Computed values

crystal & symmetry & system & method & remark & result \\
\hline
orthorhombic Ba2SiO4 & Pnma & Ca substituting for Ba (7-fold site), 1 in 8 & GW (G0W0@r2SCAN) & - & calculated widest DOS gap near the Fermi level E$_F$ 6.948 eV; calculated HOMO-LUMO gap 6.948 eV \\
Sr$_2$Pt$_4$Si$_3$ & #119 & (100) surface plane, d$_{slab}$ = 8.3 Å & r2SCAN & - & average nearest-neighbor distance 2.553 Å; slab thickness d between the centres of the outermost atoms 6.849 Å; minimum interatomic distance 2.338 Å \\
ZrMo$_2$B$_4$ & #12 & - & rMS-RPBEl & - & density of states within about 0.4 eV of the Fermi energy 0.354 states/eV per atom \\
Ti$_2$Fe$_2$RhPtAl$_2$ & #115 & Ru dopant on a Rh site, 1 of 4 replaced & PBEsol & doubtful: the cells may be in different spin or electronic states, so their differences needn't come from the stated change & density of states within about 0.4 eV of the Fermi energy 0.416 states/eV per atom; spin polarization ratio near the Fermi energy 7.81 %; total spin moment per cell 0.503 μB; largest on-site spin moment 0.672 μB \\
Sr$_2$N$_2$I & #2 & Na dopant on a Sr site, 1 of 12 replaced & HSE06 & - & density of states within about 0.4 eV of the Fermi energy 0.265 states/eV per atom \\
LuScTa$_2$O$_8$ & #3 & - & SCAN & - & calculated energy band gap 4.60 eV \\
GdMn$_2$Si$_2$ & #139 & (100) surface plane, d$_{slab}$ = 5.8 Å & HSE03 & doubtful: it includes the strain energy of another functional's geometry & surface energy per unit area 1.62 J/m² \\
Mg$_2$HgSe$_3$ & #9 & (010) surface plane, d$_{slab}$ = 19.1 Å & PBEsol & - & valence band maximum below the vacuum level 6.03 eV \\
AlB$_6$P$_5$As$_2$ & #8 & neutral As vacancy (next to 1 B), 42-site supercell, all Δμ = 0 relative to the elemental phases & r2SCAN & doubtful: a missing or small moment may come from starting with too little spin, or none & energy of formation -1.53 eV \\
CaMgCu & #129 & - & HSE06 & - & calculated energy band gap 0.00 eV \\
Ti$_3$Nb$_3$Al$_{10}$ & #65 & Zr dopant on a Nb site (next to 12 Al), 1 of 6 replaced & PBEsol & - & density of states within about 0.4 eV of the Fermi energy 0.537 states/eV per atom \\
BiBO3 & P21/c & Sb substituting for Bi, 1 in 8 & DSH & - & calculated widest DOS gap near the Fermi level E$_F$ 5.336 eV; calculated HOMO-LUMO gap 5.336 eV \\
trirutile nickel tantalate & - & Sn dopant on a Ni site, 1 of 4 replaced & BEEF-vdW & - & total spin moment per cell 4.009 μB; largest on-site spin moment 1.370 μB \\
Ba2MgAu4Ge3 & P-4m2 & - & PBEsol & - & density of states within about 0.4 eV of the Fermi energy 0.443 states/eV per atom \\
BaPd8P2 & C2/m & (001) surface, 15.0 Å film & MACE-MPA-0 (machine-learned potential) & - & surface energy per unit area 1.11 J/m² \\
CaHgBr$_2$ & #166 & (11-20) surface plane, d$_{slab}$ = 4.1 Å & HSE06 & - & calculated minimum vertical band gap 3.796 eV \\
ZrTi$_2$Ir & #40 & - & vdW-DF3-opt2 & doubtful: it includes the strain energy of another functional's geometry & alloy formation enthalpy from the Pm-3n parent compounds Ti$_3$Ir and Zr$_3$Ir 40.53 meV/atom \\
C-type lutetium pyrosilicate & - & Se dopant on a Si site, 1 of 6 replaced & HSE06 & - & a-axis length 6.849 Å; b 8.859 Å; length of lattice vector c 4.751 Å; avg. dopant–NN distance (4 neighbors) 1.846 Å; atomic volume change ΔΩ/Ω$_0$ 0.799 % \\
SiN$_2$ & #205 & Pt dopant on a Si site, 12.5% Pt-doped & HSE06 & - & calculated widest DOS gap near the Fermi level E$_F$ 4.855 eV; calculated HOMO-LUMO gap 4.855 eV \\
CeNiSb2 & P4/nmm & neutral Ni vacancy, 32-atom cell & HSE06 & - & density of states within about 0.4 eV of the Fermi energy 0.684 states/eV per atom \\
SrNiO3 & P63mc & - & r2SCAN & - & hole conductivity effective mass (directional harmonic mean) 4.048 m_e \\
Pt3Ga & I4/mcm & (101) surface, 6.7 Å film & rev-vdW-DF2 & doubtful: the cells may differ in a second way, such as a distortion that only some of them made, so their differences needn't come from the stated change & work function φ 5.45 eV \\
CaRh$_2$GaGe & #107 & (100) surface plane, d$_{slab}$ = 6.2 Å & r2SCAN+SOC & doubtful: it includes the strain energy of another functional's geometry & surface energy per unit area 1.59 J/m² \\
Zr2Ta2MoC5 & Imm2 & - & HSE06 & doubtful: it includes the strain energy of another functional's geometry & E$_f$ -0.68 eV atom⁻¹ \\